First-principles data

With r²SCAN+rVV10, we obtain for rhombohedral gallium monosulfide (R3m, no. 160) (600 K) a frequency at which the normalised accumulated lattice thermal conductivity for 100 nm crystallites reaches 50% of 84 cm-1 and a frequency at which the normalised accumulated lattice thermal conductivity for 100 nm crystallites reaches 90% of 141 cm-1.
With r²SCAN+SOC, we obtain for hole carriers in orthorhombic Ag2PdO2 (Immm, no. 71) (remark: The undoped crystal's own electrons and holes change the coefficient by 10 μV/K or more up to 10¹⁸ per cm³ at 300 K, up to 10²⁰ at 600 K and up to 10²⁰ at 900 K, and the second set's often at heavier doping and lower temperature too. Those values, of which some even have their sign reversed, hang on the gap, and on giving electrons and holes the same relaxation time. r2SCAN usually makes a gap too narrow. HSE06 gives these bands a gap of 1.10 eV) a Seebeck coefficient (1e+18 cm⁻³ doping, 900 K) of -63 μV K⁻¹, a Seebeck coefficient (1e+19 cm⁻³ doping, 900 K) of -40 μV K⁻¹, a Seebeck coefficient (1e+20 cm⁻³ doping, 900 K) of 154 μV K⁻¹ and a Seebeck coefficient (1e+21 cm⁻³ doping, 900 K) of 178 μV K⁻¹.
Calculations on CB electrons in triclinic selenium monosulfide (P1, no. 1) with HSE06+SOC yield a maximum PF/τ at 300 K with a Seebeck coefficient of at least 100 μV/K in magnitude of 11 ×10¹⁰ W/(m K² s).
With r²SCAN+U, we obtain for TiV3O8 (Cc) a volume per atom of 11.6 Å³ per atom.